{"compound": "IrNiCu5", "space_group": "Cm", "method": "HSE", "theoretical electronic band gap [eV]": 0.00}
{"compound": "ZrV2Ga4", "space_group": "I4/mmm", "method": "GGA-PBEsol", "mean atomic volume [Å³ per atom]": 15.0}